Computed values

## orthorhombic calcium niobium oxide (Ca2NbO4) (Pbam)
HSE06 results
calculated minimum direct band gap: 2.16 eV
ρ: 4.38 g/cm3
signed distance to the hull of all other phases (positive above): 63 meV per atom